| compound | symmetry | system | functional | remark | result |
|---|---|---|---|---|---|
| Ba4CaAg | P4/mmm | - | DFT (PBEsol) | - | enthalpy of formation -0.06 eV atom⁻¹ |
| Pb2CdSeTe2 | C2/m | - | HSE06 hybrid DFT | - | calculated widest DOS gap near the Fermi level EF 0.638 eV; calculated energy gap between occupied and unoccupied states 0.638 eV |
| AuCuSn2 | P1 | Ga substituting for Sn (site 3 of 6), 1 in 12 | DFT (PBEsol) | - | a-axis length 4.169 Å; lattice constant b 5.287 Å; cell parameter along the c axis 11.15 Å; average distance from the dopant site to its 6 nearest neighbors 2.690 Å; relative change in volume per atom -1.649 % |
| TaW | P-1 | (010) face, 10.5 Å film | HSE06 hybrid DFT | - | calculated E_gap 0.00 eV |
| LuCu2Si2 | I4/mmm | - | r2SCAN meta-GGA | - | density of states within about 0.4 eV of the Fermi energy 0.203 states/eV per atom |
| CuCoNiS4 | Imma | Co_{Ni}⁰ defect, 28-atom cell | HSE06 hybrid DFT | - | density of states within about 0.4 eV of the Fermi energy 0.163 states/eV per atom |
| YSc3Cu4 | P4/mmm | Hf_{Sc} defect (site 1 of 3), 1 in 12 | HSE06 hybrid DFT | - | energy of substitution 0.52 eV |
| LuB12 | Fm-3m | (001) face, 11.1 Å film | HSE06 hybrid DFT | doubtful: it includes the strain energy of another functional's geometry | E_surf 4.16 J/m² |
| AcZn2PN4 | I-42m | neutral Zn vacancy, 32-atom cell | r2SCAN+D4 | doubtful: the moment doesn't fit the electron count, so bands are partly filled on this k-mesh | calculated widest DOS gap near the Fermi level EF 2.208 eV; calculated energy gap between occupied and unoccupied states 0.000 eV |
| Pd4AuSn | C2/m | - | DFT (PBEsol) | - | minimum optical phonon frequency ω_min at the Γ point (imaginary modes negative) 97.96 cm⁻¹ |
| Sc2PdAg | Fm-3m | (110) face, 7.0 Å film | AM05 | - | work function φ 2.96 eV |
| La8PtAu2 | C2/m | (110) face, 5.0 Å film | BLYP | - | density of states within about 0.2 eV of the Fermi energy 1.412 states/eV per atom |
| PbO2 | Pnma | (100) face, 16.3 Å film | HSEsol+SOC | - | valence band maximum below the vacuum level 7.88 eV |
| ScGaAl2N4 | Pm | - | LAK | - | calculated E_gap 3.93 eV |
| LaPtBN | P4/nmm | - | r2SCAN meta-GGA | - | density of states within about 0.2 eV of the Fermi energy 0.286 states/eV per atom |
| WMo2Co2 | I4mm | (100) face, 10.8 Å film | DFT (PBEsol) | - | net magnetic moment μ 0.25 μB/atom |
| CuInTe2 | Pmn21 | (100) surface, 8.8 Å film | PET-OMat-S+D3(BJ) (machine-learned potential) | - | E_surf 0.47 J/m² |
| Mg3Y3RhPd2 | P-62m | (10-10) face, 12.6 Å film | SevenNet-l3i5 (machine-learned potential) | - | E_surf 0.75 J/m² |
| Na6OTe2 | P-3m1 | - | TASK | - | calculated widest DOS gap near the Fermi level EF 3.689 eV; calculated energy gap between occupied and unoccupied states 3.689 eV |
| Ca2Ni3As4 | P4mm | Pb_{As} defect (5-fold site), 1 in 16 | SCAN+rVV10 | - | density of states within about 0.4 eV of the Fermi energy 0.483 states/eV per atom |
| Zr2NbMoS8 | Imm2 | - | DFT-LDA | - | density of states within about 0.4 eV of the Fermi energy 0.374 states/eV per atom |
| NbSi2C3 | Imm2 | - | DFT (PBEsol) | - | minimum optical phonon frequency ω_min at the Γ point (imaginary modes negative) 159.0 cm⁻¹ |
| Pb2SnSe3 | Cmmm | (010) face, 9.1 Å film | DFT (PBEsol) | - | valence band maximum below the vacuum level 4.06 eV |
| Zr3AlS | Cmcm | - | HSE06 hybrid DFT | - | density of states within about 0.4 eV of the Fermi energy 0.519 states/eV per atom |